A surface Ru atom (bonded to 6 Al and 4 Ru, and to 2 C of the adsorbate; 0.2 Å above the adsorbate-free surface's top heavy atom; one of 2 alike) beside reacted Mo(CO)6 (split into C5MoO5 (on Al and Ru) and CO (on Al and Ru)) on pristine RuAl (110) facet (coverage 1.00 per nm²) was studied in PBEsol ΔSCF on r2SCAN+rVV10 geometries (remark: its lab check passed, but had no case like this; other products may be lower), where its core-level Ru 3d5/2 binding-energy shift (relative to the substrate's own line) equals 0.43 eV.